| compound | case | method | remark | result |
|---|---|---|---|---|
| amorphous indium gallium zinc oxide with an atomic ratio of In:Ga:Zn = 1:3:6 | O atom (bonded to 1 Ga and 3 Zn; 3.48 Å from the defect) at an O vacancy holding one H (charge -1; as H on metal; the missing O was bonded to 4 Zn; nearest metals Zn at 1.6 Å, Zn at 1.8 Å, Zn at 1.8 Å, Zn at 2.3 Å and Zn at 3.1 Å) | r²SCAN | such values missed their lab check; a learned potential made the glass; metals trap two of the electrons, and in HSE06 such forms are almost never as stable as charge +1; the sign means little, as η is near 1 | quadrupole coupling C_Q of ¹⁷O 1.76 MHz; field-gradient asymmetry η 0.91 |
| amorphous indium gallium zinc oxide with an atomic ratio of In:Ga:Zn = 1:2:1 | O atom (bonded to 3 Ga; 3.53 Å from the defect) at interstitial H (charge +1; as a hydroxyl; nearest metals Ga at 2.3 Å, Ga at 2.4 Å, In at 2.8 Å, Ga at 2.9 Å and In at 3.0 Å) | LAK on r²SCAN geometries | such values missed their lab check; a learned potential made the glass; includes a lasting rearrangement of the glass | quadrupole coupling C_Q of ¹⁷O 5.31 MHz |
| amorphous indium gallium zinc oxide with an atomic ratio of In:Ga:Zn = 1:4:1 | O atom (bonded to 2 Ga and 1 Zn; 2.16 Å from the defect) at interstitial H (charge -1; as a hydroxyl; nearest metals Ga at 2.5 Å, Ga at 2.7 Å, In at 2.7 Å, In at 2.7 Å and Zn at 2.8 Å) | HSE06 on r²SCAN geometries | such values missed their lab check; a learned potential made the glass; metals trap two of the electrons, and in HSE06 such forms are almost never as stable as charge +1; includes a lasting rearrangement of the glass | quadrupole coupling C_Q of ¹⁷O 5.41 MHz |
| amorphous In-Zn oxide (In:Zn = 2:1) | O atom (bonded to 3 In and 1 Zn; 3.54 Å from the defect) at an O vacancy (charge +2; the missing O was bonded to 3 In; nearest metals In at 2.0 Å, In at 2.0 Å, In at 2.2 Å, In at 3.4 Å and In at 3.4 Å) | LAK on r²SCAN geometries | such values missed their lab check; a learned potential made the glass | quadrupole coupling C_Q of ¹⁷O -2.90 MHz |
| amorphous In-Zn-O with In:Zn = 1:5 | O atom (bonded to 1 In and 2 Zn; 3.77 Å from the defect) at interstitial H (charge +1; as a hydroxyl; nearest metals Zn at 2.4 Å, Zn at 2.5 Å, Zn at 2.5 Å, Zn at 2.6 Å and In at 2.7 Å) | LAK on r²SCAN geometries | such values missed their lab check; a learned potential made the glass; the sign means little, as η is near 1 | quadrupole coupling C_Q of ¹⁷O -3.25 MHz |
| amorphous Ga-Zn oxide (Ga:Zn = 1:1) | O atom (bonded to 1 Ga and 2 Zn; 2.43 Å from the defect) at interstitial H (charge -1; as H on metal; nearest metals Zn at 1.6 Å, Zn at 1.8 Å, Ga at 2.9 Å, Zn at 3.2 Å and Zn at 3.3 Å) | LAK on r²SCAN geometries | such values missed their lab check; a learned potential made the glass; usually not the lowest form at this charge | quadrupole coupling C_Q of ¹⁷O 4.18 MHz |
| amorphous In-Zn-O with In:Zn = 1:3 | O atom (neighbours Zn at 1.92 Å (which has 4 O), Zn at 1.98 Å (4 O), Zn at 2.04 Å (4 O), Zn at 2.14 Å (4 O); 2.38 Å from the defect) at an O vacancy holding two H (charge 0; as two H on metals; the missing O was bonded to 4 Zn; nearest metals Zn at 1.7 Å, Zn at 2.0 Å, Zn at 2.5 Å, Zn at 3.1 Å and Zn at 3.4 Å) | r²SCAN | such values missed their lab check; a learned potential made the glass; includes a lasting rearrangement of the glass; the sign means little, as η is near 1 | quadrupole coupling C_Q of ¹⁷O -2.75 MHz; field-gradient asymmetry η 0.99 |
| amorphous InGaZnO4 of low density (5.53 g/cm³) | O atom (bonded to 2 In and 1 Ga; 3.67 Å from the defect) at interstitial H (charge -1; as H on metal; nearest metals Ga at 1.5 Å, Ga at 2.7 Å, Ga at 2.8 Å, Ga at 3.2 Å and Zn at 3.3 Å) | HSE06 on r²SCAN geometries | such values missed their lab check; a learned potential made the glass; usually not the lowest form at this charge; includes a lasting rearrangement of the glass | quadrupole coupling C_Q of ¹⁷O 4.11 MHz |
| amorphous Ga₂O₃ (a-Ga₂O₃) | O atom (bonded to 3 Ga; 1.99 Å from the defect) at interstitial H (charge -1; as a hydroxyl; nearest metals Ga at 2.4 Å, Ga at 2.5 Å, Ga at 2.7 Å, Ga at 2.9 Å and Ga at 3.2 Å) | r²SCAN | such values missed their lab check; a learned potential made the glass; metals trap two of the electrons; includes a lasting rearrangement of the glass; the sign means little, as η is near 1 | quadrupole coupling C_Q of ¹⁷O -4.20 MHz; field-gradient asymmetry η 0.96 |
| amorphous In-Ga-O with In:Ga = 1:2 | O atom (bonded to 2 In and 1 Ga; 3.94 Å from the defect) at interstitial H (charge -1; as a hydroxyl; nearest metals Ga at 2.4 Å, Ga at 2.6 Å, In at 2.7 Å, Ga at 2.9 Å and In at 2.9 Å) | HSE06 on r²SCAN geometries | such values missed their lab check; a learned potential made the glass; metals trap two of the electrons, and in HSE06 such forms are almost never as stable as charge +1; includes a lasting rearrangement of the glass | quadrupole coupling C_Q of ¹⁷O 5.43 MHz |
| amorphous Ga-Zn-O with Ga:Zn = 1:5 | O atom (bonded to 1 Ga and 3 Zn at 1.94 to 2.05 Å), quenched sample no. 3, free of defects | r²SCAN with semicore states | such values missed their lab check; a learned potential made the glass | quadrupole coupling C_Q of ¹⁷O -2.55 MHz |
| amorphous In-Zn-O with In:Zn = 1:2 | O atom (bonded to 2 In and 1 Zn; to 2 In and 2 Zn without the defect; 2.85 Å from the defect) at interstitial H (charge -1; as H on metal; nearest metals Zn at 1.8 Å, In at 1.9 Å, In at 2.3 Å, Zn at 2.8 Å and Zn at 3.2 Å) | r²SCAN | such values missed their lab check; a learned potential made the glass; usually not the lowest form at this charge; includes a lasting rearrangement of the glass | quadrupole coupling C_Q of ¹⁷O 4.13 MHz; field-gradient asymmetry η 0.18 |
| amorphous Ga-Zn oxide (Ga:Zn = 5:1) | O atom (bonded to 3 Ga at 1.81 to 1.88 Å) (the lower in coupling of 2 such), defect-free, quenched sample 5 | r²SCAN with semicore states | such values missed their lab check; a learned potential made the glass | quadrupole coupling C_Q of ¹⁷O 4.82 MHz |
| amorphous In-Zn oxide (In:Zn = 5:1) | O atom (bonded to 4 In; to 3 In without the defect; 3.18 Å from the defect) at an O vacancy (charge +2; the missing O was bonded to 3 In; nearest metals In at 1.9 Å, In at 2.1 Å, In at 3.0 Å, In at 3.6 Å and In at 3.7 Å) | HSE06 on r²SCAN geometries | such values missed their lab check; a learned potential made the glass; includes a lasting rearrangement of the glass | quadrupole coupling C_Q of ¹⁷O 2.79 MHz |
| amorphous In-Ga oxide (In:Ga = 1:1) | O atom (bonded to 3 In and 1 Ga; 3.07 Å from the defect) at an O vacancy (charge +2; the missing O was bonded to 3 In and 1 Ga; nearest metals In at 2.0 Å, In at 2.1 Å, Ga at 2.3 Å, In at 2.5 Å and Ga at 3.3 Å) | LAK on r²SCAN geometries | such values missed their lab check; a learned potential made the glass | quadrupole coupling C_Q of ¹⁷O -2.61 MHz |
| amorphous Ga-Zn-O with Ga:Zn = 1:2 | O atom (bonded to 3 Ga at 1.84 to 2.08 Å), quenched sample no. 5, free of defects | LAK on r²SCAN geometries | such values missed their lab check; a learned potential made the glass | quadrupole coupling C_Q of ¹⁷O 4.41 MHz |
| amorphous In-Ga-Zn oxide (In:Ga:Zn = 3:1:2) | O atom (bonded to 1 In and 2 Ga; 2.30 Å from the defect) at interstitial H (charge -1; as a hydroxyl; nearest metals Zn at 2.4 Å, Zn at 2.5 Å, Ga at 2.9 Å, Ga at 3.2 Å and In at 3.3 Å) | HSE06 on r²SCAN geometries | such values missed their lab check; a learned potential made the glass; it may ionize in a larger cell; metals trap two of the electrons, and in HSE06 such forms are almost never as stable as charge +1; includes a lasting rearrangement of the glass | quadrupole coupling C_Q of ¹⁷O 4.69 MHz |
| amorphous In-Ga-Zn oxide (In:Ga:Zn = 2:3:1) | O atom (bonded to 1 In and 2 Ga at 1.85 to 2.19 Å), defect-free, quenched sample 3 | LAK on r²SCAN geometries | such values missed their lab check; a learned potential made the glass | quadrupole coupling C_Q of ¹⁷O 5.37 MHz |
| amorphous In-Ga oxide (In:Ga = 2:1) | O atom (bonded to 2 In and 1 Ga; 2.42 Å from the defect) at interstitial H (charge -1; as a hydroxyl; nearest metals In at 2.6 Å, In at 2.6 Å, In at 2.8 Å, In at 2.9 Å and In at 3.3 Å) | HSE06 on r²SCAN geometries | such values missed their lab check; a learned potential made the glass; metals trap two of the electrons, and in HSE06 such forms are almost never as stable as charge +1 | quadrupole coupling C_Q of ¹⁷O 4.66 MHz |
| amorphous indium gallium zinc oxide with an atomic ratio of In:Ga:Zn = 2:1:2 | O atom (bonded to 4 In at 2.16 to 2.21 Å), quenched sample no. 6, free of defects | LAK on r²SCAN geometries | such values missed their lab check; a learned potential made the glass | quadrupole coupling C_Q of ¹⁷O 2.01 MHz |
| amorphous In-Ga-O with In:Ga = 3:1 | O atom (bonded to 3 In; 2.75 Å from the defect) at an O vacancy holding two H (charge +2; as one H on metal and a hydroxyl; the missing O was bonded to 4 In; nearest metals In at 2.2 Å, In at 2.2 Å, In at 2.2 Å, In at 2.7 Å and In at 3.8 Å) | r²SCAN | such values missed their lab check; a learned potential made the glass | quadrupole coupling C_Q of ¹⁷O 3.18 MHz; field-gradient asymmetry η 0.52 |
| amorphous Ga-Zn-O with Ga:Zn = 2:1 | O atom (bonded to 2 Ga and 1 Zn; 2.81 Å from the defect) at an O vacancy holding one H (charge -1; as H on metal; the missing O was bonded to 2 Ga and 1 Zn; nearest metals Ga at 1.8 Å, Ga at 1.9 Å, Ga at 3.1 Å, Ga at 3.1 Å and Zn at 3.3 Å) | HSE06 on r²SCAN geometries | such values missed their lab check; a learned potential made the glass; metals trap two of the electrons | quadrupole coupling C_Q of ¹⁷O 4.57 MHz |
| amorphous indium gallium zinc oxide with an atomic ratio of In:Ga:Zn = 5:1:3 | O atom (bonded to 3 In; 3.78 Å from the defect) at interstitial H (charge +1; as a hydroxyl; nearest metals Zn at 2.4 Å, Ga at 2.4 Å, In at 2.4 Å, In at 2.5 Å and Zn at 2.6 Å) | HSE06 on r²SCAN geometries | such values missed their lab check; a learned potential made the glass | quadrupole coupling C_Q of ¹⁷O 4.79 MHz |
| amorphous In-Zn-O with In:Zn = 1:1 | O atom (bonded to 2 In and 2 Zn; 3.69 Å from the defect) at an O vacancy with one H 3.6 Å away (charge -1; as H on metal; the missing O was bonded to 1 In and 3 Zn; the metals nearest to the vacant site are In at 2.0 Å, Zn at 2.1 Å, In at 2.4 Å, In at 2.6 Å and Zn at 3.1 Å) | r²SCAN | such values missed their lab check; a learned potential made the glass; it may ionize in a larger cell; metals trap two of the electrons, and in HSE06 such forms are almost never as stable as charge +1 | quadrupole coupling C_Q of ¹⁷O 1.55 MHz; field-gradient asymmetry η 0.16 |
| amorphous indium gallium zinc oxide with an atomic ratio of In:Ga:Zn = 3:2:1 | O atom (bonded to 3 In and 1 Zn; 3.81 Å from the defect) at an O vacancy with one H 3.5 Å away (charge -1; as H on metal; the missing O was bonded to 1 Ga and 3 Zn; the metals nearest to the vacant site are Zn at 1.5 Å, Ga at 1.7 Å, Zn at 2.0 Å, In at 3.3 Å and Ga at 3.5 Å) | LAK on r²SCAN geometries | such values missed their lab check; a learned potential made the glass; metals trap two of the electrons, and in HSE06 such forms are almost never as stable as charge +1 | quadrupole coupling C_Q of ¹⁷O 3.25 MHz |
| amorphous indium gallium zinc oxide with an atomic ratio of In:Ga:Zn = 2:1:3 | O atom (bonded to 1 Ga and 3 Zn; 2.79 Å from the defect) at interstitial H (charge -1; as H on metal; nearest metals Ga at 1.6 Å, In at 2.1 Å, In at 2.9 Å, Zn at 3.4 Å and Ga at 3.7 Å) | HSE06 on r²SCAN geometries | such values missed their lab check; a learned potential made the glass; usually not the lowest form at this charge; includes a lasting rearrangement of the glass | quadrupole coupling C_Q of ¹⁷O -2.70 MHz |
| amorphous indium gallium zinc oxide with an atomic ratio of In:Ga:Zn = 1:3:2 | O atom (bonded to 1 In and 2 Zn; to 2 In and 2 Zn without the defect; 2.34 Å from the defect) at interstitial H (charge -1; as a hydroxyl; nearest metals Ga at 2.4 Å, Zn at 2.5 Å, In at 2.6 Å, Zn at 2.8 Å and Zn at 2.8 Å) | r²SCAN | such values missed their lab check; a learned potential made the glass; metals trap two of the electrons, and in HSE06 such forms are almost never as stable as charge +1 | quadrupole coupling C_Q of ¹⁷O 5.27 MHz; field-gradient asymmetry η 0.21 |
| amorphous In-Ga-O with In:Ga = 1:5 | O atom (bonded to 1 In and 2 Ga; 2.48 Å from the defect) at interstitial H (charge -1; as H on metal; nearest metals Ga at 1.5 Å, Ga at 2.6 Å, Ga at 2.7 Å, In at 2.8 Å and Ga at 3.1 Å) | r²SCAN | such values missed their lab check; a learned potential made the glass; usually not the lowest form at this charge; includes a lasting rearrangement of the glass; the sign means little, as η is near 1 | quadrupole coupling C_Q of ¹⁷O 5.23 MHz; field-gradient asymmetry η 0.95 |
| amorphous indium gallium zinc oxide with an atomic ratio of In:Ga:Zn = 3:1:1 | O atom (bonded to 3 In and 1 Zn; 3.37 Å from the defect) at interstitial H (charge +1; as a hydroxyl; nearest metals In at 2.5 Å, Ga at 2.6 Å, In at 2.7 Å, In at 2.7 Å and In at 2.7 Å) | r²SCAN | such values missed their lab check; a learned potential made the glass | quadrupole coupling C_Q of ¹⁷O -1.20 MHz; field-gradient asymmetry η 0.58 |
| amorphous In₂O₃ (a-In₂O₃) | O atom (bonded to 3 In at 2.04 to 2.11 Å) (the lower in coupling of 2 such), quenched sample no. 5, free of defects | LAK on r²SCAN geometries | such values missed their lab check; a learned potential made the glass | quadrupole coupling C_Q of ¹⁷O 4.46 MHz |